Computed values

Q: What does RPBE give for Lu2AgCuS4 (space group Pm)?
A: The calculated band gap is 1.83 eV.